First-principles data

Compound	Case	Theory	Remark	⟨d_bond⟩ in cation layer 1 from the surface (both faces averaged) [Å]	⟨d_bond⟩ in cation layer 2 from the surface (both faces averaged) [Å]	⟨d_bond⟩ in cation layer 3 from the surface (both faces averaged) [Å]
vacuum-separated ZrO₂ (010) slab containing 6 cation layers and constructed from the monoclinic structure (space group P21/c)	with 1 × (O added as a peroxide) on each face per 27 Å² cell	r2SCAN+rVV10	not checked against measurements	2.146	2.150	2.136
freestanding HfO₂ membrane with (010) faces and 6 cation layers, derived from the polar oIII polymorph (Pca2_1)	polar axis c, with 1 HCl taken up on each face per 26 Å² cell	r2SCAN+rVV10	not checked against measurements	2.135	2.129	2.134